Calculated properties

At the DFT-r2SCAN level, SrGa2Sb2O7 (R32) shows a Pugh's ratio B/G of 3.43, a longitudinal acoustic velocity of 4.10 km s⁻¹, a shear sound velocity of 1.88 km s⁻¹, a Debye sound velocity v_D of 2.12 km s⁻¹, a characteristic Debye temperature Θ of 246 K and a κ_L,min of 0.66 W/mK.
According to DFT-r2SCAN, Gd4Cu2O (I4/mmm) (remark: metallic, and in good metals electrons carry most of the heat) has a Pugh's ratio B/G of 2.75, a longitudinal acoustic velocity of 3.61 km s⁻¹, a shear sound velocity of 1.79 km s⁻¹, a Debye sound velocity v_D of 2.01 km s⁻¹, a characteristic Debye temperature Θ of 213 K and a κ_L,min of 0.51 W/mK.
At the DFT-r2SCAN level, VCr3Rh4 (I4/mmm) (remark: metallic, and in good metals electrons carry most of the heat) shows a Pugh's ratio B/G of 1.99, a longitudinal acoustic velocity of 5.83 km s⁻¹, a shear sound velocity of 3.20 km s⁻¹, a Debye sound velocity v_D of 3.57 km s⁻¹, a characteristic Debye temperature Θ of 445 K and a κ_L,min of 1.2 W/mK.
According to r2SCAN+rVV10, BaSrMgS3 (Pnma) has a Pugh's ratio B/G of 1.79, a longitudinal acoustic velocity of 4.87 km s⁻¹, a shear sound velocity of 2.75 km s⁻¹, a Debye sound velocity v_D of 3.06 km s⁻¹, a characteristic Debye temperature Θ of 308 K and a κ_L,min of 0.66 W/mK.
According to r2SCAN+U, orthorhombic Li2NiO2 has a Pugh's ratio B/G of 1.91, a longitudinal acoustic velocity of 7.02 km s⁻¹, a shear sound velocity of 3.90 km s⁻¹, a Debye sound velocity v_D of 4.34 km s⁻¹, a characteristic Debye temperature Θ of 616 K and a κ_L,min of 1.9 W/mK.
According to DFT-r2SCAN, Sr2Pd3CuAs4 (P-4m2) (remark: metallic, and in good metals electrons carry most of the heat) has a Pugh's ratio B/G of 2.95, a longitudinal acoustic velocity of 4.30 km s⁻¹, a shear sound velocity of 2.08 km s⁻¹, a Debye sound velocity v_D of 2.34 km s⁻¹, a characteristic Debye temperature Θ of 257 K and a κ_L,min of 0.64 W/mK.
According to r2SCAN+rVV10, LaAu2Bi (P63/mmc) (remark: metallic, and in good metals electrons carry most of the heat) has a Pugh's ratio B/G of 4.81, a longitudinal acoustic velocity of 2.96 km s⁻¹, a shear sound velocity of 1.19 km s⁻¹, a Debye sound velocity v_D of 1.35 km s⁻¹, a characteristic Debye temperature Θ of 138 K and a κ_L,min of 0.35 W/mK.
At the DFT-r2SCAN level, monoclinic Fe4Al13 (remark: metallic, and in good metals electrons carry most of the heat) shows a Pugh's ratio B/G of 1.50, a longitudinal acoustic velocity of 7.77 km s⁻¹, a shear sound velocity of 4.62 km s⁻¹, a Debye sound velocity v_D of 5.11 km s⁻¹, a characteristic Debye temperature Θ of 630 K and a κ_L,min of 1.6 W/mK.